First-principles data

| compound | symmetry | system | functional | remark | result |
|---|---|---|---|---|---|
| Hf1 Pt2 Si2 (100) surface | I4/mmm | 5.9 Å film | DFT-r2SCAN | - | density of states N(E) averaged over approximately E_F ± 0.2 eV 0.592 states/eV per atom |
| ThCr2Si2-type GdIr2Si2 | - | - | DFT-r2SCAN | not the ground state | density of states N(E) averaged over approximately E_F ± 0.2 eV 0.302 states/eV per atom; spin polarization around the Fermi energy 6.46 %; largest on-site spin moment 7.107 Bohr magnetons |